DFT results

Task: estimate the GAM result for Ti_{Nb} (site 3 of 6) in Nb3S5 in P1, no. 1 (1-in-12 replacement) (remark: doubtful: it includes the strain energy of another functional's geometry).
Answer: substitutional energy -0.15 eV

Task: estimate the SevenNet-0 (machine-learned potential) result for the (100) Ir8Rh surface in I4/mmm, no. 139 (thickness t = 12.2 Å).
Answer: surface energy per unit area 2.91 J/m²

Task: estimate the r²SCAN result for the (001) surface of Zn4Ga5Al2 in C2/m (12.1 Å film) (remark: doubtful: it includes the strain energy of another functional's geometry).
Answer: surface energy per unit area 0.78 J/m²

Q: What does PBEsol give for the (110) Ru4PdSi5 surface in P4/mmm, no. 123 (thickness t = 8.2 Å)?
A: The workfunction is 4.97 eV.